Q: What does r²SCAN give for ScTi2CuB4 in Pmm2?
A: The heat of formation is -0.78 eV per atom.

Task: estimate the PBE result for pyrite-type OsS2.
Answer: calculated density 9.31 g/cm³, signed distance to the hull of all other phases (positive above) -370 meV per atom, cohesive energy E_c 5.21 eV per atom and total DOS at the Fermi energy 0.03 per eV per atom
When it is measured, the density is 9.47 g/cm³ (cubic) and the cohesive energy is 5.11 eV per atom (heats of formation).